| formula | space group | system | functional | remark | Y 3d core-level shift relative to the same site in the perfect crystal [eV] | ΔEB(Y 3d) relative to the perfect-crystal Y site average [eV] | initial-state component of the yttrium 3d XPS chemical shift, referenced to the same crystallographic site in the defect-free host [eV] | core-hole screening component of the yttrium 3d XPS chemical shift vs. the same crystallographic site in the defect-free crystal [eV] |
|---|---|---|---|---|---|---|---|---|
| cubic yttrium oxide | No. 206 | Si_Y defect, charge +1, on the Y site with 6 O at 2.25 to 2.33 Å, atom: Y with 6 O at 2.20 to 2.68 Å, 4.0 Å from the defect | r2SCAN ΔSCF | such values missed their lab check, which had only other elements | 0.63 | 0.60 | 0.66 | -0.03 |